optB86b-vdW predicts that MoTaS3Te (space group P3m1, No. 156) (remark: doubtful) has an atomic volume of 20.2 Å^3/atom. DFT-PBEsol predicts that KCaYF6 (space group P-6) has an aggregate shear-wave velocity V_S of 3.068 km/s and a Debye characteristic temperature from elastic data of 433.2 K. DFT-r2SCAN predicts that Cu2MgSiS2Se2 (space group Fmm2, No. 42) has a m_h* (harmonic average over directions) of 0.574 mₑ. DFT-HSE06 predicts that Al2CuAgS4 (space group I-42m, No. 121) has a computed smallest valence-to-conduction band gap at the same k-point of 2.635 eV and a m_h* (harmonic average over directions) of 0.650 mₑ. r²SCAN+D4 predicts that CaSr4S5 (space group I4/mmm, No. 139) (remark: doubtful) has a CBM effective mass of 0.42 mₑ. DFT-PBEsol predicts that cubic spinel In2CdO4 (+2% biaxial strain parallel to (110), zero out-of-plane strain) has a computed band-gap energy of 0.78 eV. DFT-r2SCAN gives ZnNiCo2N (space group P4/mmm, No. 123) a length of lattice vector a of 3.730 angstrom, a unit-cell edge length c of 3.740 angstrom, a mass density of 8.171 g/cm^3 and an average distance from each atom to its closest neighbor of 2.020 angstrom. r²SCAN+SOC gives CaBa4Se5 (space group R-3m, No. 166) (constrained to the Ba4CaTe5 lattice) a computed smallest valence-to-conduction band gap at the same k-point of 2.719 eV.